Calculated properties

gallium nitride, nearest-neighbor H(i)–Fe(Ga) pair, charge 0, spin 2, about Cs symmetry, nucleus: Ga with 4 N at 1.92 to 1.96 Å, 3.4 Å from the atom with the most spin
functional: HSE06
⁶⁹Ga quadrupolar coupling constant C_Q: -5.69 MHz
electric field gradient asymmetry parameter: 0.49
Voronoi spin population of the atom: 0.010 electrons
l = 0 projected spin population in the atom's PAW sphere: 0.003 electrons
p-orbital spin population in the atom's PAW sphere: 0.005 electrons
d-orbital spin population in the atom's PAW sphere: 0.002 electrons

monoclinic gallium oxide, point defect Na(Ga), charge -1, spin 1/2, on the Ga site with 6 O at a mean 2.00 Å, about C1 symmetry, nucleus: Ga with 4 O at 1.81 to 1.90 Å, 1.9 Å from the atom with the most spin
functional: r2SCAN on HSE06 geometries
⁶⁹Ga quadrupolar coupling constant C_Q: 22.9 MHz
Voronoi spin population of the atom: -0.006 electrons